| Formula | System | Theory | Remark | Result |
|---|---|---|---|---|
| (2×1)-reconstructed Si0.5Ge0.5(100) surface with each dimer atom terminated by one hydrogen atom | etch step (*Ge)2GeH2 → the surface without it + GeH2(g) (GeH2 leaving; once the site has reacted with 1 H2), 1.22 nm² cell | RPBE//r2SCAN+rVV10 | r2SCAN+rVV10 missed its lab check on desorption; one random arrangement of the alloy | ΔE for the reaction giving separated products 2.78 eV |
| surface reaction AlHI* → AlI* + H* over η2-CuAl(001) (Al/Cu termination, b < c < a setting) | - | optB88-vdW//rev-vdW-DF2 | this method puts whole depositions too far uphill | reaction energy relative to isolated adsorbed species, without coadsorbate interactions 0.08 eV |